crystal, case, theory, remark, thermodynamic transition level ε(+2/+1) relative to the 4H-SiC valence band maximum [eV]
N on C's site with added H near the interface of SiO2 on 4H-SiC(11-20), 2.4 Å into the 4H-SiC from interface 1, r2SCAN meta-GGA, one site in one model; a metastable level in HSE06; the passivant doesn't stay bonded at the defect; its depth differs with its charge; the same calculation in HSE06 missed its lab check, 0.07